DFT results

formula & space group & case & method & remark & Bader charge on Na for defect charge state q = +1 [e] \\
\hline
hafnium zirconate (HfZrO$_{4}$) & Cmmm, No. 65 & $\mathrm{Na_{Zr}}$ center & DFT (r2SCAN) & this charge state isn't settled & 0.87 \\